Crystal  Symmetry  System  Method  Remark  ΔHf [eV atom⁻¹]  measured
AlGaP2  F-43m, #216  -  PBE  -  -0.5  -
NbCo6Ge6  P6/mmm, #191  -  PBEsol  -  -0.3  -
Hf2P2S  P-3m1, #164  -  PET-OMat-S+D3(BJ) (machine-learned potential)  -  -0.9  -
6H-SiC  P63mc  started as P63mc (form 2)  PBEsol  -  -0.3  formation enthalpy = -65.2 kJ/mol (6H, 298 K)
GeSc2Te4  Cccm  -  SevenNet-0 (machine-learned potential)  -  -0.8  -
DyMn3CoB  P6/mmm, #191  -  PBE  -  -0.1  -
AgCu2Sn  F-43m  -  PET-MAD-S 1.6 (machine-learned potential)  -  0.2  -
SiGe  P3m1, #156  -  r2SCAN  doubtful: it includes the strain energy of another functional's geometry  0.0  -
Pb2SeSO6  Pm  -  MACE-MPA-0 (machine-learned potential)  -  -1.3  -
WRh  P4/mmm  -  RPBE  -  -0.1  -
Sn3SiS4Se4  P-3m1, #164  -  r²SCAN+D3(BJ)  -  -0.4  -
PbCd3S4  R3m, #160  -  optB88-vdW  -  -0.7  -